Computed values

orthorhombic Cr2MnO8Te (space group Cmmm, #65), neutral tellurium-on-chromium antisite defect (TeCr), 24-atom cell, from the pure elements by r2SCAN (remark: not the ground state; doubtful: it includes the strain energy of another functional's geometry) -> formation energy E_f 5.62 eV
monoclinic Cd4GeSe6 (space group Cc, #9), indium replacing cadmium (InCd) (site 2 of 4), 1 in 16 by HSE06 (remark: doubtful: it includes the strain energy of another functional's geometry) -> ΔE_sub 0.90 eV
monoclinic ordered MoSe0.5Te1.5 (space group Pm, #6), nanosheet, 1 layer by r2SCAN+rVV10+SOC -> electronic density of states near the Fermi level (within about 0.2 eV) 0.213 states/eV per atom
trigonal AgAuIn2Pd (space group P3m1, #156) by PBEsol -> electronic density of states near the Fermi level (within about 0.4 eV) 0.378 states/eV per atom
monoclinic ordered CaZn0.5Cd0.5As0.75P0.25 (space group Pm, #6) by MACE-MPA-0 (machine-learned potential) -> mean atomic volume 24.5 Å³ per atom
orthorhombic B4Ti3 (space group Immm, #71) by r2SCAN+rVV10 -> electronic density of states near the Fermi level (within about 0.2 eV) 0.310 states/eV per atom
TiAl3-type InPd3 (space group I4/mmm, #139), titanium replacing palladium (TiPd) (site 2 of 2), 1 in 24 by r2SCAN+SOC (remark: doubtful: it includes the strain energy of another functional's geometry) -> ΔE_sub -0.49 eV
triclinic I2NbSSe (space group P-1, #2), nanosheet, 2 layers by r2SCAN+rVV10 -> calculated energy gap 1.63 eV